Calculated properties

compound; symmetry; case; method; remark; surface energy γ [J/m2]
Al15 Ba2 Ca2(01-15) slab; R-3m, rhombohedral; -; r²SCAN; -; 0.63
TmPdGa2; Cmcm; (021) surface; r²SCAN; -; 1.47
Ge2 Nb1(22-43) slab; P6_222, hexagonal; -; r²SCAN; -; 1.59
Bi3OTe3; P63/m; (11-22) surface; r2SCAN+rVV10; -; 0.41
P2 Pd2 Zr1(10-13) slab; P-3m1, trigonal; -; r²SCAN; -; 0.88
A15 V3Sb(211) slab; -; -; r²SCAN; -; 2.16
Cu1 Gd1 In1(0001) slab; P-62m, hexagonal; -; r²SCAN; -; 1.32
Ga3 N20 O56 Tc1(121) slab; I-4, tetragonal; -; r2SCAN+rVV10; perhaps lowered by a distortion; 0.25
Ag2CdS2; P21/c; (10-2) surface; r2SCAN+rVV10; perhaps lowered by a distortion; 0.44
Fe5Co4; I4/mmm; (310) surface; r²SCAN; -; 2.87
Al3 Co2 La3(010) slab; Cmcm, orthorhombic; -; r²SCAN; -; 0.82
Na2SnSe3; P21/c; (10-2) surface; r²SCAN; perhaps lowered by a distortion; 0.26